Simulation summary

[r2SCAN] NaScCdH6 (space group P-6): hole mass (harmonic mean over directions) = 1.709 m_e
[PBEsol] Y2ScSi6 (space group P6/mmm): lowest optical phonon at the zone centre (negative if imaginary) = 65.96 cm⁻¹
[HSE06] body-centered tetragonal indium, +1.6% uniaxial strain parallel to [110]: computed band gap = 0.00 eV; vs experimental value: unstrained In (I4/mmm): band gap 0 eV (a metal, no gap)
[PBEsol] Zn2HfO4 (space group Imma): electron effective mass = 0.30 electron masses
[SOGGA] LaScNi2Al2 (space group P-3m1): density of states within about 0.2 eV of the Fermi level = 0.783 states/eV per atom
[rVV10] SbN9 (space group R-3), at 2 GPa: lowest optical phonon at the zone centre (negative if imaginary) = 69.72 cm⁻¹
[r2SCAN] CaYIr2Ga (space group Imm2): density of states within about 0.2 eV of the Fermi level = 0.519 states/eV per atom
[PBEsol] ReMo2Mn (space group F-43m) (remark: not the ground state): lowest optical phonon at the zone centre (negative if imaginary) = 104.7 cm⁻¹